{"compound": "TiRu2RhAl2", "space_group": "#65", "method": "r2SCAN", "phonon-limited resistivity at 300 K [μΩ cm]": 7.1}
{"compound": "Nb5VMo2", "space_group": "#5", "system": "-4.5% uniaxial strain along [100]", "method": "PBEsol", "lowest optical phonon at the zone centre (negative if imaginary) [cm⁻¹]": 152.9}